DFT results

Calculations on the Heusler NbCo₂Al (110) surface (6.3 Å slab) with SOGGA yield a magnetic moment of 0.04 μ_B/atom.
With HSE06, we obtain for gallium incorporated on the lead sublattice in CsAgPbF₆ [P312] (dopant: Ga, 16.7%) (remark: doubtful: the run may have ended in a false, metastable or unconverged electronic or spin state) a calculated widest band gap in the vicinity of the Fermi level of 2.686 eV, a calculated HOMO-LUMO energy gap ΔE_HL of 0.000 eV and a maximum local spin moment of 0.230 μ_B.
With r2SCAN, we obtain for lithium incorporated on the cadmium sublattice (site 1 of 5) in Cd₅ZnS₆ [Pm] (site fraction 1/20) an a-axis length of 7.102 angstrom, a lattice constant b of 4.063 angstrom, a c lattice constant of 10.02 angstrom, an average distance from the dopant site to its 4 nearest neighbors of 2.469 angstrom and a volume change per atom of -0.925 %.
With PBEsol, we obtain for tungsten incorporated on the tin sublattice in Cu₂ZnSnS₄ [I4̄2m] (site fraction 1/5) a total magnetic moment per cell of 1.926 μ_B and a maximum local spin moment of 0.934 μ_B.
With PET-OMat-S+D3(BJ) (machine-learned potential), we obtain for Cd2Sn2P3As [C2] a Debye temperature Θ_D from the average sound velocity of 266.1 K.
With AM05, we obtain for Hf₆Rh₈NiPt [I4/mmm] an average DOS within approximately ±0.4 eV of the Fermi level of 0.545 states/eV per atom.
Calculations on TaMo₂BC [Pmc2₁] with r2SCAN yield an E_f of -0.11 eV atom⁻¹.
With PET-OMat-S (machine-learned potential), we obtain for V4N2PAs [P-6m2] an incompressibility of 199 GPa.